Crystal & System & Theory & Remark & Energy relative to the stoichiometric interface (O2 reference at 0 K, uncorrected) [eV per O added] \\
\hline
a shorted capacitor of polar (Pca21) HfO2 (001) between W(110) electrodes & 8 cation planes thick, bcc W strained to fit the film, abrupt single-domain model, polarization counted from cubic fluorite, with 1 O added for each outermost cation at its top interface, polarized away from the top interface & PBEsol on r²SCAN+rVV10 geometries & not checked against measurements; includes any change in the interface's reconstruction & -3.89 \\
Pca2_1 Hf0.5Zr0.5O2(001) ferroelectric capacitor with RuAl(110) top and bottom electrodes in short circuit & 8 cation planes, ordered alloy, CsCl-type RuAl matched to film, abrupt, single domain, P from cubic fluorite, O added at 1/2 per outermost cation at the top interface, polarized away from the top interface & PBEsol on r²SCAN+rVV10 geometries & not checked against measurements; includes any change in the interface's reconstruction & -3.32 \\